Calculated properties

r2SCAN on an unrelaxed geometry taken from a crystal run on gaseous Cu(tmeda)(C6F12O3) (C6F12O3 has SMILES [O-]C(OC([O-])(C(F)(F)F)C(F)(F)F)(C(F)(F)F)C(F)(F)F), from the crystal structure (P1, Z = 2, primitive cell) finished: E(S = 3/2) − E(S = 1/2) = 538 kJ/mol